Simulation summary

Q: What does WC give for Mo7CrN8 (space group P3m1) (+1.2% biaxial strain in the (0001) plane)?
A: The computed bandgap energy is 0.00 eV.